Computed values

Ca3Lu2Ge5 (Pnma), (310) surface by DFT (r2SCAN) → surface energy 0.88 J/m2
Cr₅B₄ (Immm), (121) surface plane by DFT (r2SCAN) → surface energy 2.67 J/m2
Co₂NbAl (P6₃/mmc), (10-11) surface plane by DFT (r2SCAN) → surface energy 2.68 J/m2
Th₃Ta₂N₇ (I4/mmm), (101) surface plane by DFT (r2SCAN) (remark: perhaps lowered by a distortion) → surface energy 1.18 J/m2
wolframite-type MnMoO4 (P2/c), (11-1) surface by r2SCAN+U → surface energy 0.69 J/m2
VMo₇ (P4/mmm), (101) surface plane by DFT (r2SCAN) → surface energy 3.32 J/m2
SrPbS₂ (R-3m), (0001) surface plane by r2SCAN+rVV10 → surface energy 0.52 J/m2
Mg₂TiO₃ (P-6m2), (11-23) surface plane by DFT (r2SCAN) → surface energy 1.81 J/m2
Ta₂ReOs₄GeB₂ (P4/mbm), (110) surface plane by DFT (r2SCAN) → surface energy 2.57 J/m2
Cu₂NiSi (F-43m), (111) surface plane, no spin by DFT (r2SCAN) → surface energy 1.60 J/m2
Co₃ZnB₂ (P6/mmm), (21-31) surface plane, no spin by DFT (r2SCAN) → surface energy 2.20 J/m2
TiTaN₃ (Cmcm), (010) surface plane by DFT (PBEsol) → surface energy 1.54 J/m2
MnFeRh₂ (Fm-3m), (331) surface plane by DFT (r2SCAN) → surface energy 2.39 J/m2
ZnHf₆N₃ (P2₁/m), (30-1) surface plane by DFT (r2SCAN) → surface energy 1.73 J/m2
Li₂Mo₃Te₄ (R3), (01-12) surface plane by r2SCAN+rVV10 (remark: may be polar) → surface energy 0.54 J/m2
Zn₃BeTe₄ (I-42m), (110) surface plane by r2SCAN+rVV10 → surface energy 0.47 J/m2
Bi₂O₂(SO₃) (P1), (10-1) surface plane by DFT (r2SCAN) → surface energy 0.36 J/m2
NiPd2Pt2 (P4/mmm), (103) surface by DFT (r2SCAN) → surface energy 1.85 J/m2
Ti₄In₂C₃ (P6₃/mmc), (0001) surface plane by r2SCAN+rVV10 → surface energy 0.81 J/m2
CaReO₄ (I4₁/amd), (101) surface plane by DFT (r2SCAN) → surface energy 0.52 J/m2
MoSn₁₅Ge₁₆Si₃₁As (P1), (100) surface plane by DFT (r2SCAN) → surface energy 1.09 J/m2
HfRuIrIn (F-43m), (100) surface plane by DFT (PBEsol) → surface energy 2.58 J/m2
K2ZnSiSe4 (I-42m), (110) surface by DFT (r2SCAN) → surface energy 0.21 J/m2
SrBeF4 (P21/c), (001) surface by DFT (r2SCAN) → surface energy 0.47 J/m2